Computed values

crystal; space group; functional; result; lab value
Mn2ReLiH6; R-3; r²SCAN+rVV10; "density 6.54 g/cm3; cohesive energy 3.19 eV/atom"; -
vanadium(III) bromide; R-3c; r²SCAN+U+rVV10; heat of formation -0.96 eV/atom; VBr3 (R-3): formation enthalpy = -107 kcal/mol (298 K)
Rb2Ni2F9; Cm; r²SCAN+U; heat of formation -2.12 eV/atom; -
lithium disilicate; C2; r²SCAN; magnetic moment 0.00 μB/atom; -